First-principles data

When the etch step (*O)3Si(OH) + H2O(g) + H2O(g) → (*O)2Si(OH)2 + *OH + H2O(g) (H2O breaking the Si-O back bond, with a second H2O as the proton's relay) on a-SiO2 with a free-OH surface coverage of 1.4 groups/nm² (at the Si that starts bonded to O at 1.62, O at 1.63, O at 1.65 and O at 1.66 Å, whose 1.66 Å bond breaks, 1.45 nm² cell) is calculated with transition-state theory on RPBE//r2SCAN+rVV10 (remark: r2SCAN+rVV10 missed its lab check on barriers; one patch of a glass that a learned potential made; one site of one small amorphous model; the barrier may be largely the molecule's release from another site; the surface is metastable, as it has a lower form), the base-10 logarithm of the first-order rate constant in s⁻¹ for reaction of the adsorbed reactant at 25 °C is 2.5, the base-10 logarithm of the first-order rate constant in s⁻¹ for reaction of the adsorbed reactant at 250 °C is 6.5 and the base-10 logarithm of the first-order rate constant in s⁻¹ for reaction of the adsorbed reactant at 600 °C is 8.6.